cubic Y2O3, V_{O}–N_{O} complex, charge 0, spin 1/2, about C1 symmetry, nucleus: Y with 5 O at 2.18 to 2.27 Å, 4.21 Å from the atom with the most spin by r2SCAN on HSE06 geometries (remark: hardly checked against measurements for such a metal; the orbital term is left out, and may be large; the isotropic part lacks core polarization) → ⁸⁹Y isotropic hyperfine coupling constant -57.7 MHz, anisotropic ⁸⁹Y hyperfine parameter b (A∥ = a + 2b) -6.68 MHz